| crystal | case | functional | remark | result |
|---|---|---|---|---|
| clean α-Al2O3(0001) surface | O atom (bonded to C and Ti) of intact adsorbed Ti(OiPr)4, adsorbate coverage of 0.73 per nm² | PBEsol ΔSCF on r²SCAN+rVV10 geometries | its lab check passed, but had no case like this | O 1s binding energy (referenced to the vacuum level of the adsorbate-free surface, calibrated to one measured line) 536.36 eV; O 1s core-level shift with respect to the substrate line 0.89 eV |
| pristine monoclinic ZrO2(-111) | reaction Zr(Me2amd)2* + H(Me2amd)(g) → Zr(Me2amd)3* + H* (on O) (Me2amd = N,N'-dimethylacetamidinate) at a top Zr atom (originally bonded to 6 O), A = 1.33 nm² per surface cell | HSE06-D3(BJ)//r²SCAN+rVV10 | not checked against measurements; a state may be metastable; crowded by its periodic images; the last uptake includes an O atom's return to its site | reaction energy for uptake of the ligand -0.61 eV |
| Al2O3 on Al0.25Ga0.75N(0001) | Al atom (bonded to 5 O at 1.81 to 1.97 Å; 2.1 Å from the defect's centre; 1.8 Å into the amorphous Al2O3 from the interface at the Ga face (0001) of Al0.25Ga0.75N) at an O vacancy (charge 0; 0.8 Å into the amorphous Al2O3 from the interface at the Ga face (0001) of Al0.25Ga0.75N) in a stack | r²SCAN ΔSCF on HSE06 geometries | atoms' shifts narrowly missed their lab check; one small model of the interface; the glass has partly ordered; the frozen core made Al's shifts 12% off in test molecules | ΔEB(Al 2p) relative to the same atom in the defect-free system 0.26 eV |
| the gas-phase dissociation MgFCl → MgCl + F | - | CCSD(T)//ωB97X-D3(BJ) | not checked against measurements | bond dissociation energy D_0 6.05 eV |
| regular network In-O bond near the interface of a-InGaZn4O7 with an a-Al2O3 overlayer | 2.0 Å into the amorphous InGaZn4O7 from interface 2, total charge 0, reaction: In-O + H2O → In-OH + H-O | r²SCAN | one path at one site in one model; more than one step, with one saddle converged; only H's modes are counted, with one too many at the saddle; not checked against measurements | change in forward barrier height due to zero-point energy, for hydrogen -0.009 eV; ZPE correction to the forward barrier (D) -0.006 eV; zero-point energy correction to the reverse barrier for hydrogen -0.019 eV; ΔE_ZPE,rev (D) -0.013 eV; change in reaction energy due to zero-point energy, for hydrogen 0.010 eV; ZPE correction to the reaction energy (D) 0.007 eV |
| rutile TiO2 | (110) film, 25% of the mismatch with IrO2 accommodated elastically, space group P42/mnm | r²SCAN+rVV10 | not checked against measurements; its symmetry isn't settled; one mode may be slightly unstable | O-projected weight of the valence band edge 0.98; normalised weight w_Ti at the conduction band edge 0.97 |
| osbornite (titanium nitride) | vacancy-mediated zinc diffusion on the titanium sublattice, path: the lowest for long-range travel | PBEsol | a rival form or path lies close; not checked against measurements | migration volume (positive if pressure raises the barrier) 6.5 Å³; rate of change of the diffusion barrier with equibiaxial tensile strain in the (001) plane, lowest value over orientations -240 meV/%; biaxial strain sensitivity of the activation energy for migration, (001) plane, tension positive, signed maximum over orientations -172 meV/%; min. dE_m/dε over orientations (uniaxial stress ∥ [100], tensile ε > 0) -100 meV/%; max. dE_m/dε over orientations (uniaxial stress ∥ [100], tensile ε > 0) -43 meV/% |
| Ru(0001), with a full layer of H in fcc hollows | O atom (in C2H2F3O2; bonded to C, and to 3 Ru of the surface) of reacted CF3COOH (turned into C2H2F3O2 (with H from the slab, on Ru)), coverage 0.99 per nm² | r²SCAN ΔSCF on r²SCAN+rVV10 geometries | its lab check passed, but had no case like this; other products may be lower | O 1s BE (vs. EF, one-point calibration to experiment) 531.32 eV |